Simulation summary

NaLaSb (No. 194) by r2SCAN meta-GGA → net magnetization 0.00 μB/atom
Nd3ZnN (No. 221) by r2SCAN meta-GGA → bulk modulus K 76 GPa
Ba2AlGe2 (Ibam), (010) surface by r2SCAN meta-GGA → surface formation energy 0.35 J/m2
Ta5C4 (C2/m) by r2SCAN meta-GGA → rigidity modulus 176 GPa, Young's modulus (Y) 439 GPa
ZrSnSe4 (P-3m1) by the study of doping limits (r2SCAN+rVV10, against HSE06's band edges) → n-type doping limit below the CBM -0.41 eV
PdAg2S (110) (No. 63) by RPBE → RPBE E_ad(CO) -0.06 eV, RPBE E_ad(COOH) 0.52 eV, CO adsorption energy minus COOH adsorption energy using the RPBE functional -0.58 eV
Ru2Si3 (Pbcn), interstitial P by r2SCAN meta-GGA → ΔV_rel(P_i) 9.0 Å3, M_tot(host cell + one P atom) − M_tot(host cell) 0.00 μB
Ni5B2 (No. 15) by r2SCAN meta-GGA → average volume per atom 9.1 A^3/atom
BaLu7W8O32 (No. 1) by r2SCAN+U → heat of formation -2.89 eV/atom
Mg2Ge3O8 (No. 212) by HSE06 hybrid DFT → theoretical E_g 5.36 eV
perovskite barium stannate by r2SCAN+rVV10 → effective mass of electrons 0.21 m0; vs experimental value: BaSnO3 (cubic perovskite, Pm-3m): electron mass 0.19 m_e (film, 1.6e+19 carriers per cm³, n-type doped)
D019 WIr3 (20-21) (No. 194) by DFT (PBEsol) → work function Φ 5.31 eV
TlThN (No. 129) by r2SCAN meta-GGA → theoretical E_g 0.00 eV
Ca2NbO4Br (Pbcm) by r2SCAN meta-GGA → electronic contribution to the dielectric constant from r2SCAN 3.50
EuTl3 (No. 194) by r2SCAN+rVV10 → net magnetization 0.00 μB/atom
Mg5GaSn (C2/m) by r2SCAN meta-GGA → bulk modulus K 49 GPa